Within r²SCAN+rVV10, orthorhombic Ir<sub>2</sub>Gd<sub>7</sub>Te<sub>2</sub> (No. 44) is found to have a volume of 27.4 Å³/atom.